{"formula": "orthorhombic Li2In", "sg": "Cmcm", "xc": "DFT-r2SCAN", "formation energy [eV per atom]": -0.36}
{"formula": "tetragonal InPS4", "sg": "I-4", "xc": "r2SCAN+rVV10", "formation energy [eV per atom]": -0.49}
{"formula": "rhombohedral Li3AlCl6", "sg": "R3", "xc": "DFT-HSE06", "formation energy [eV per atom]": -1.83}
{"formula": "hexagonal Zr6OsSb2", "sg": "P-62m", "xc": "DFT-PBEsol", "formation energy [eV per atom]": -0.61}
{"formula": "rhombohedral KBiZr2O6", "sg": "R3", "xc": "DFT-r2SCAN", "formation energy [eV per atom]": -2.83}
{"formula": "orthorhombic ZrBeB4", "sg": "Cmmm", "xc": "DFT-r2SCAN", "formation energy [eV per atom]": -0.52}
{"formula": "trigonal KBaCu2P2", "sg": "P-3m1", "xc": "DFT-r2SCAN", "formation energy [eV per atom]": -0.62}
{"formula": "tetragonal sodium pertechnetate (NaTcO4)", "sg": "I-42m", "xc": "DFT-r2SCAN", "formation energy [eV per atom]": -1.73}
{"formula": "tetragonal Ba2Ca2Hg", "sg": "I4/mmm", "xc": "DFT-r2SCAN", "formation energy [eV per atom]": -0.24}
{"formula": "RbBaAs", "sg": "P-62m", "xc": "r2SCAN+rVV10", "formation energy [eV per atom]": -0.93}
{"formula": "hexagonal LaBN2", "sg": "P-6", "xc": "DFT-r2SCAN", "formation energy [eV per atom]": -1.29}
{"formula": "CaCu2Al3", "sg": "P6/mmm", "xc": "DFT-r2SCAN", "formation energy [eV per atom]": -0.36}